DFT results

DFT (LDA) run on YInAlN3 (I4mm), at 10 GPa finished: mean atomic volume = 11.2 Å3/atom
r2SCAN+D4 run on Al4SbPS3 (P-6m2) finished: mean atomic volume = 20.5 Å3/atom
DFT-PBEsol run on orthorhombic C1 Hf1 N1 Ta1 (Pmm2) finished: mean atomic volume = 11.5 Å3/atom
DFT-PBE run on rhombohedral Cu1 O2 Zn1 (R3m) finished: mean atomic volume = 12.0 Å3/atom